First-principles data

With HSE06 hybrid DFT, we obtain for La4SeS5 in Immm a calculated least direct gap of 1.52 eV and a calculated band gap with spin-orbit coupling of 1.51 eV.
With HSE06 hybrid DFT, we obtain for SnNa2SiS4 in Pmn21 a calculated least direct gap of 3.09 eV, a calculated band gap with spin-orbit coupling of 2.84 eV and a calculated least direct gap with spin-orbit coupling of 2.97 eV.
With HSE06 hybrid DFT, we obtain for OsSr3NaO6 in R-3c a calculated least direct gap of 2.80 eV.
Calculations on TlMnCrS3 in P21/m with HSE06 hybrid DFT yield a calculated least direct gap of 1.78 eV and a calculated band gap with spin-orbit coupling of 1.42 eV.
Calculations on Ag5SbSe4 in Immm with HSE06 hybrid DFT yield a calculated least direct gap of 0.91 eV, a calculated band gap with spin-orbit coupling of 0.12 eV and a calculated least direct gap with spin-orbit coupling of 0.84 eV.
Calculations on SnSbBS4 in P21 with HSE06 hybrid DFT yield a calculated least direct gap of 2.39 eV, a calculated band gap with spin-orbit coupling of 2.18 eV and a calculated least direct gap with spin-orbit coupling of 2.37 eV.
Calculations on Sn2In2RbCl7 in Imm2 with HSE06 hybrid DFT yield a calculated least direct gap of 2.36 eV, a calculated band gap with spin-orbit coupling of 2.21 eV and a calculated least direct gap with spin-orbit coupling of 2.21 eV.
Calculations on Bi2AlNa3 in Ibam with HSE06 hybrid DFT yield a calculated least direct gap of 0.70 eV, a calculated band gap with spin-orbit coupling of 0.16 eV and a calculated least direct gap with spin-orbit coupling of 0.16 eV.